We ran GGA-PBEsol on Sn3Si (Fmm2) and found that its shear modulus (Hill average) is 19.93 GPa and its Young's modulus (Hill average) is 51.35 GPa.

When YSc3B8 (P6/mmm) is calculated with MACE-MPA-0 (machine-learned potential), the shear modulus (Hill average) is 165.8 GPa, the Young's modulus (Hill average) is 393.6 GPa, the elastic constant C11 is 461.0 GPa, the elastic constant C12 is 66.42 GPa, the elastic constant C13 is 113.2 GPa and the elastic constant C33 is 378.2 GPa.

When orthorhombic In3Al4GaAs8 (Amm2, no. 38) is calculated with PET-OMAD-S (machine-learned potential), the shear modulus (Hill average) is 30.05 GPa, the Young's modulus (Hill average) is 77.47 GPa, the highest zone-centre vibration of the computed cell is 346.9 cm⁻¹ and the energy of mixing from In3Ga5As8 and In3Al5As8 in the Amm2 structure is 0.092 meV/atom.

When Nb2AsP (Imm2) is calculated with PET-OMat-S (machine-learned potential), the shear modulus (Hill average) is 95.44 GPa, the Young's modulus (Hill average) is 241.6 GPa, the Poisson's ratio (Hill average) is 0.266, the longitudinal speed of sound in a polycrystal is 6.486 km/s, the transverse speed of sound in a polycrystal is 3.663 km/s and the elastic Debye temperature is 471.5 K.

When monoclinic LaYTa2O8 (P2, no. 3) is calculated with GGA-PBE, the shear modulus (Hill average) is 58.86 GPa and the Young's modulus (Hill average) is 152.9 GPa.

We ran MACE-MPA-0 (machine-learned potential) on monoclinic Fe5PtNi4 (P2/m, no. 10) and found that its shear modulus (Hill average) is 82.11 GPa and its Young's modulus (Hill average) is 214.4 GPa.

We ran MACE-MPA-0+D3(BJ) (machine-learned potential) on monoclinic La2SeO6 (C2/c, no. 15) and found that its shear modulus (Hill average) is 40.23 GPa, its Young's modulus (Hill average) is 108.2 GPa, its highest zone-centre vibration of the computed cell is 835.8 cm⁻¹, its Poisson's ratio (Hill average) is 0.345, its longitudinal speed of sound in a polycrystal is 5.399 km/s and its transverse speed of sound in a polycrystal is 2.628 km/s.

We ran EAM (force field) on monoclinic PdNi5 (C2/m, no. 12) and found that its shear modulus (Hill average) is 69.66 GPa and its Young's modulus (Hill average) is 183.7 GPa.

We ran PET-OMAD-S (machine-learned potential) on orthorhombic SrAg2Au3 (Cmmm, no. 65) and found that its shear modulus (Hill average) is 31.69 GPa, its Young's modulus (Hill average) is 85.32 GPa, its highest zone-centre vibration of the computed cell is 198.8 cm⁻¹, its energy of mixing from SrAg5 and SrAu5 in the P6/mmm structure is -35.08 meV/atom, its Poisson's ratio (Hill average) is 0.346 and its longitudinal speed of sound in a polycrystal is 3.352 km/s.

We ran r²SCAN on Si and found that its shear modulus (Hill average) is 69.38 GPa, its Young's modulus (Hill average) is 168.2 GPa, its elastic constant C11 is 168.7 GPa, its elastic constant C12 is 61.79 GPa, its elastic constant C44 is 82.58 GPa and its Poisson's ratio (Hill average) is 0.212. As measured, it has a shear modulus of 68.9 GPa, a Young's modulus of 165 GPa, a C11 of 165.7 GPa (single crystal, 293 K, ultrasonic), a C12 of 63.9 GPa (diamond, single crystal, pure), a C44 of 79.62 GPa (cubic, single crystal, 298 K) and a Poisson's ratio of 0.28 (cubic).

When monoclinic ordered Sn0.25Si0.25Ge0.5 (Cm, no. 8) is calculated with r²SCAN, the shear modulus (Hill average) is 47.92 GPa, the Young's modulus (Hill average) is 116.2 GPa, the Poisson's ratio (Hill average) is 0.213, the Vickers hardness (empirical estimate) is 7.236 GPa, the longitudinal speed of sound in a polycrystal is 5.174 km/s and the transverse speed of sound in a polycrystal is 3.126 km/s.

When MgCdHg3ZnTe6 (P1) is calculated with SevenNet-l3i5 (machine-learned potential), the shear modulus (Hill average) is 12.30 GPa, the Young's modulus (Hill average) is 33.08 GPa, the highest zone-centre vibration of the computed cell is 230.2 cm⁻¹, the energy of mixing from Cd2Hg3ZnTe6 and Mg2Hg3ZnTe6 in the Cm structure is -0.496 meV/atom, the Poisson's ratio (Hill average) is 0.345 and the longitudinal speed of sound in a polycrystal is 2.905 km/s.

When monoclinic Na3LiH8O4Cl4 (C2/m, no. 12) is calculated with SevenNet-0 (machine-learned potential), the shear modulus (Hill average) is 10.45 GPa, the Young's modulus (Hill average) is 26.68 GPa, the highest zone-centre vibration of the computed cell is 3399 cm⁻¹, the energy of mixing from LiH2OCl and NaH2OCl in the Cmcm structure is 2.373 meV/atom, the Poisson's ratio (Hill average) is 0.277 and the longitudinal speed of sound in a polycrystal is 4.392 km/s.

We ran GGA-PBEsol on orthorhombic ordered Sn0.5Si0.5O2 (C2221, no. 20) and found that its shear modulus (Hill average) is 15.83 GPa, its Young's modulus (Hill average) is 31.54 GPa, its Poisson's ratio (Hill average) is -0.004, its longitudinal speed of sound in a polycrystal is 2.972 km/s and its transverse speed of sound in a polycrystal is 2.105 km/s.

We ran PET-OMat-S (machine-learned potential) on monoclinic Sn2GeSi3N8 (Pm, no. 6) and found that its shear modulus (Hill average) is 61.72 GPa and its Young's modulus (Hill average) is 160.4 GPa.

We ran PET-OMat-S (machine-learned potential) on triclinic ordered Mo0.5W0.5O3 (P-1, no. 2) and found that its shear modulus (Hill average) is 37.19 GPa, its Young's modulus (Hill average) is 88.43 GPa, its highest zone-centre vibration of the computed cell is 982.1 cm⁻¹, its Poisson's ratio (Hill average) is 0.189, its longitudinal speed of sound in a polycrystal is 4.176 km/s and its transverse speed of sound in a polycrystal is 2.587 km/s.

We ran MACE-MPA-0 (machine-learned potential) on monoclinic Li2Al2SeS3 (Pm, no. 6) and found that its shear modulus (Hill average) is 18.53 GPa, its Young's modulus (Hill average) is 47.74 GPa, its highest zone-centre vibration of the computed cell is 549.7 cm⁻¹ and its energy of mixing from LiAlS2 and LiAlSe2 in the R3m structure is -10.96 meV/atom.

We ran MACE-MPA-0 (machine-learned potential) on monoclinic PdPt7Ge4Si4 (Cm, no. 8) and found that its shear modulus (Hill average) is 53.64 GPa, its Young's modulus (Hill average) is 145.0 GPa, its highest zone-centre vibration of the computed cell is 355.4 cm⁻¹ and its energy of mixing from Pd2GeSi and Pt2GeSi in the Cm structure is -9.621 meV/atom.

We ran rigid-ion Morse (force field) on ZrSiO4 (Cmmm) and found that its shear modulus (Hill average) is 117.4 GPa and its Young's modulus (Hill average) is 309.8 GPa. As measured, ZrSiO4 (phase not stated) has a shear modulus of 109 GPa (isotropic average). As measured, ZrSiO4 (zircon, I41/amd) has a Young's modulus of 226 GPa (ceramic, 293 K, sintered thin rods).

When orthorhombic Ta3As2P (Cmcm, no. 63) is calculated with PET-OMAD-S (machine-learned potential), the shear modulus (Hill average) is 104.0 GPa, the Young's modulus (Hill average) is 261.2 GPa, the highest zone-centre vibration of the computed cell is 362.5 cm⁻¹ and the energy of mixing from TaAs and TaP in the P63/mmc structure is 1.194 meV/atom.

We ran PET-OMat-S (machine-learned potential) on orthorhombic PtNiGeSi (Pmn21, no. 31) and found that its shear modulus (Hill average) is 51.94 GPa, its Young's modulus (Hill average) is 139.6 GPa and its highest zone-centre vibration of the computed cell is 348.9 cm⁻¹.

When monoclinic TaNbAsP (Pc, no. 7) is calculated with GGA-PBE (remark: doubtful), the shear modulus (Hill average) is 99.86 GPa, the Young's modulus (Hill average) is 253.3 GPa and the Poisson's ratio (Hill average) is 0.268.

We ran Stillinger-Weber (force field) on monoclinic Cd3TeSSe (Cm, no. 8) and found that its shear modulus (Hill average) is 28.40 GPa, its Young's modulus (Hill average) is 71.87 GPa, its highest zone-centre vibration of the computed cell is 354.3 cm⁻¹, its energy of mixing from Cd3S2Se and Cd3Te2Se in the Cm structure is 13.57 meV/atom, its Poisson's ratio (Hill average) is 0.265 and its longitudinal speed of sound in a polycrystal is 3.996 km/s.

When trigonal ScHf2Zr2AlN2 (P3m1, no. 156) is calculated with SevenNet-l3i5 (machine-learned potential), the shear modulus (Hill average) is 48.10 GPa, the Young's modulus (Hill average) is 128.5 GPa, the highest zone-centre vibration of the computed cell is 444.1 cm⁻¹ and the energy of mixing from ScHf4AlN2 and ScZr4AlN2 in the P-6m2 structure is -9.912 meV/atom.